Simulation summary

crystal & space group & method & electric field gradient (EFG) Vzz at niobium nuclei [×10²¹ V/m²] & electric field gradient asymmetry η at the niobium nucleus & magnitude of the Nb quadrupole coupling constant [MHz] & Nb NQR frequency ν_NQR (highest line) [MHz] \\
\hline
Ba5Nb2O9(O2) & C2/c & DFT (r2SCAN) & -2.77 & 0.57 & 21.4 & 3.47 \\